Computed values

[LAK on r2SCAN geometries] amorphous In-Ga-Zn oxide (In:Ga:Zn = 2:1:1), In atom (bonded to 5 O; 2.63 Å from the defect) at interstitial H (charge -1; as H on metal; nearest metals Zn at 1.6 Å, Zn at 1.7 Å, In at 2.6 Å, Ga at 2.9 Å and Zn at 3.2 Å) (remark: such values missed their lab check, which had only other elements; a learned potential made the glass; usually not the lowest form at this charge; includes a lasting rearrangement of the glass): ¹¹⁵In quadrupolar coupling constant C_Q = 331 MHz
[r2SCAN] reduced-density amorphous InGaZnO4 (ρ = 5.53 g cm⁻³), In atom (bonded to 4 O and 1 H; to 4 O without the defect; 2.30 Å from the defect) at interstitial H (charge -1; as H on metal; nearest metals Zn at 1.6 Å, Zn at 1.7 Å, In at 2.3 Å, Ga at 3.3 Å and Zn at 3.5 Å) (remark: such values missed their lab check, which had only other elements; a learned potential made the glass; usually not the lowest form at this charge): ¹¹⁵In quadrupolar coupling constant C_Q = 194 MHz, asymmetry ηQ of the quadrupole coupling tensor = 0.80